First-principles data

crystal  space group  case  method  remark  result  measured
hexagonal ZrCo6Si2Ge4  #187  -  PET-OMat-S (machine-learned potential)  -  average volume per atom 12.9 A^3/atom  -
monoclinic In4Al2Ga2S3Se5  #6  -  HSE06@PBE  -  theoretical bandgap 1.61 eV  -
chalcopyrite CuInSe2  -  neutral copper vacancy, supercell size: 32 atoms  DFT-PBEsol  -  average outward movement of the atoms coordinating the defect site -0.115 Å; largest displacement of a host atom 0.117 Å  -
InGa3S6  R3  neutral In interstitial, 30-atom cell, from the pure elements  DFT-PBE  doubtful  defect formation energy 1.26 eV  -
Ti3C2Ge  P63/mmc  -  DFT-PBEsol  -  N(E) within ~0.4 eV of E_F 0.305 states/eV per atom  -
monoclinic In4GaAlAs2P4  #8  -  DFT-PBE  -  harmonic mean of the directional hole effective masses 0.096 m₀; mixing enthalpy with respect to Cm In4GaAlAs6 and Cm In4GaAlP6 7.329 meV per atom  -
orthorhombic ordered AlP0.5As0.5  #31  neutral hydrogen at an interstitial site, supercell size: 32 atoms  DFT-PBE  doubtful  net spin magnetic moment per cell 0.000 μB; maximum local spin moment 0.000 μB  -
monoclinic AlTaO4 (100)  #12  film 5.8 angstroms in thickness  DFT (r2SCAN)  -  electron affinity (EA) 3.13 eV  -
orthorhombic Pb3ZrTi2O9  #25  nitrogen replacing oxygen (site 2 of 6), doped with 5.56% nitrogen  DFT-PBEsol  -  unit cell dimension a 3.956 Å; cell length b 11.90 Å; c 4.246 Å; ⟨d⟩ from the doped site to its 2 NNs 2.081 Å; change in average atomic volume 0.162 %  -
orthorhombic Cu2WP2Cl2  #42  -  r2SCAN+SOC  doubtful: it includes the strain energy of another functional's geometry  E_form -0.19 eV/atom  -
orthorhombic LiGaS2  #31  -  DFT (LDA)  -  electron effective mass m* 0.28 m₀  -
orthorhombic ordered WSe1.5Te0.5  #31  sheet, 1 layer thick  DFT (LDA)  -  theoretical bandgap 1.43 eV  -
cubic diamond (C)  -  silicon on a lattice site, on 1 of 54 sublattice sites  DFT (LDA)  doubtful: it includes the strain energy of another functional's geometry  ΔE_sub 4.22 eV  -
YMnAs2  P4/nmm  (100) surface, 7.7 Å film  RPBE  -  N(E) within ~0.2 eV of E_F 0.542 states/eV per atom; spin polarisation in the vicinity of the Fermi level 3.42 %; maximum local spin moment 2.947 μB  -
orthorhombic Na2Pt  #63  silver replacing platinum, 1-in-8 doping, with +1.5% equibiaxial strain parallel to (10-10)  MACE-MPA-0 (machine-learned potential)  -  ΔE_sub -0.37 eV  -
tetragonal ordered Zr0.75Ti0.25O2  #121  -  MS2  -  theoretical bandgap 3.79 eV  -
monoclinic ordered Cd0.5Zn0.5Cl2  #12  sheet, 1 layer thick  DFT (r2SCAN)  -  electron affinity (EA) 3.46 eV  -
orthorhombic GeSnSiN4  #24  -  DFT-PBEsol  -  average volume per atom 11.8 A^3/atom  -
CaLaCd2  Fm-3m  (110) surface, 5.4 Å film  DFT-PBEsol  -  work function 3.28 eV  -
monoclinic Hf3TiAuZn  #8  -  DFT-PBEsol  -  average volume per atom 18.5 A^3/atom  -
Ti  -  (11-20) film, approximately 7 Å thick  DFT-PBEsol  -  unit cell dimension a 4.578 Å; cell length b 5.017 Å; average distance from each atom to its closest neighbor 2.722 Å; thickness between the outermost atoms 5.596 Å  -
B20 MnSi (001)  -  film 4.4 angstroms in thickness  DFT (LDA)  -  theoretical bandgap 0.00 eV  bulk MnSi (P213): band gap = 0 eV (a metal, no gap)
triclinic MnSb2Se4  #2  neutral selenium vacancy (site 4 of 4), 28-atom cell, μ_i = μ_i(pure element)  PET-OMat-S (machine-learned potential)  not the ground state; doubtful: it includes the strain energy of another functional's geometry  defect formation energy 1.61 eV  -
beta-Si3N4  -  neutral lithium at an interstitial site, 42-atom simulation cell, Si-rich chemical potentials  PET-OMat-S+D3(BJ) (machine-learned potential)  -  defect formation energy -0.63 eV  -